Calculated properties

amorphous In-Ga-Zn oxide (In:Ga:Zn = 1:3:2), O atom (of a hydroxyl; neighbours Ga at 1.92 Å (which has 5 O), In at 2.18 Å (5 O); H at 0.980 Å; 0.98 Å from the defect) at interstitial H (charge +1; as a hydroxyl; nearest metals Ga at 2.5 Å, In at 2.6 Å, Zn at 2.7 Å, Ga at 2.9 Å and Ga at 3.3 Å) by r²SCAN (remark: not checked against measurements; a learned potential made the glass; without the cell's charged background, about 0.2 eV higher per unit of positive charge; with the core hole its sign may differ) -> initial-state O 1s binding-energy shift (relative to its element's mean in the defect-free film) 0.56 eV, initial-state O 1s binding-energy shift (relative to the same atom without the defect) 1.45 eV
bare Co(0001), Ru atom (in C10H9Ru; bonded to 10 C) of reacted RuCp2 (split into C10H9Ru (on Co) and H (on Co)), coverage 1.19 per nm² by RPBE ΔSCF on r2SCAN+rVV10 geometries (remark: its lab check passed, but had no case like this; its calibration, in a metal, may not carry over; other products may be lower; less sure for a transition metal in a compound) -> core-level Ru 3d5/2 binding energy (from the Fermi level, calibrated to one measured line) 280.43 eV
otherwise hydrogen-terminated Si(110) surface, band of the Si-Si stretch of SiH2 bonded to two Si (mixed with the Si-Si stretch of SiH3 bonded to Si; motion of the slab's own bonds; one mode per cell) at the reacting site before the step Si2H5* → SiH* + SiH4(g) (at two bonded surface atoms (Si-Si2H5 and Si-H)), 1.3 nm² supercell by PBEsol (remark: not checked against measurements; less sure, as it couples to atoms that were held) -> infrared intensity (per cell, field normal to the surface) 0.0 km/mol
O-site N dopant in low-density a-InGaZnO4 (4.75 g/cc), parent site O, CN = 3: Ga (1.83 Å), Zn (2.00 Å), In (2.06 Å) by HISS (remark: a learned potential made the glass; not checked against measurements, and a related check on crystals missed; a single hole may be bound too weakly; one site in one model) -> transition level below conduction band (+1/0) 1.92 eV, transition level below conduction band (0/-1) 0.64 eV, transition level above valence band (+1/0) 1.63 eV, transition level above valence band (0/-1) 2.91 eV
gas-phase ion-pair formation e⁻ + BiMe3 → BiMe2⁺ + CH3⁻ + e⁻ by ωB97M-V//ωB97X-D3(BJ) (remark: not checked against measurements) -> thermochemical threshold energy at 0 K 9.26 eV
silanol-terminated SiO2 (α-cristobalite, (101) face) with 4.9 single ≡Si–OH sites per nm², surface O atom (bonded to Si, and to Zr of the adsorbate; 0.4 Å below the adsorbate-free surface's top heavy atom) beside the adsorbed product of the step O-Zr(C5H5)(NMe2)2* + H2O → O-Zr(C5H5)(NMe2)(OH)* + HNMe2 (earlier: ZrCp(NMe2)3 binds at O-H and loses NMe2 as HNMe2), adsorbed at an areal density of 0.61/nm² by r2SCAN on r2SCAN+rVV10 geometries (remark: the product may have lower forms) -> Bader charge of O (ground state) -1.49 e, Bader charge of O (with the core hole, counting its charge) -0.86 e
wurtzite ZnO with Ca on 25% of the cation sites, (0001) film at -3% biaxial strain, one quasi-random Zn36Ca12O48 cell by r2SCAN+rVV10 (remark: not checked against measurements) -> static permittivity perpendicular to c (at fixed strain) 8.22, static permittivity along c (at fixed strain) 9.12
bimolecular gas-phase exchange PtCl2(CO)2 + AlH3 → PtHCl(CO)2 + AlH2Cl by CCSD(T)//ωB97X-D3(BJ) (remark: not checked against measurements) -> reaction enthalpy at 298 K -142.8 kJ/mol
4H-silicon carbide, pair made of nitrogen on the carbon site and oxygen on the carbon site, 4H polytype, charge 0, spin 1/2, on the hexagonal site of C and the quasi-cubic site of C, about Cs symmetry, nucleus: C with 4 Si at 1.89 to 1.91 Å, 3.4 Å from the atom with the most spin by PBEsol on HSE06 geometries (remark: this charge is never the stable one) -> isotropic ¹³C hyperfine coupling a 16.7 MHz, axial ¹³C hyperfine coupling b (A∥ = a + 2b) 0.34 MHz, net spin on the atom (in its Voronoi cell) 0.004 electrons
[1-100](11-27) STGB of hcp Ru by PBEsol (remark: not checked against measurements) -> work of separation 4.91 J/m²
w-AlN:B with B at 8.33% of cation sites, filling adjacent (0001) cation layers successively, mechanically free, Al44B4N48 cell, lowest of the unconstrained pathways found for reversing the polarization of 48 formula units by HSE06 on r2SCAN+rVV10 geometries (remark: not checked against measurements) -> switching barrier 84.0 meV per formula unit
the gas-phase reaction GeMe3Br → GeMe3 + Br by PBE0-D3(BJ) -> Ge-Br distance to the leaving ligand in the reactant 2.337 Å, total Wiberg-Mayer bond order to the leaving ligand 0.86, relaxed force constant of the bond that breaks 181 N/m, Bader charge on the leaving ligand in the reactant -0.56 e, electronic dissociation energy to unrelaxed fragments 396 kJ/mol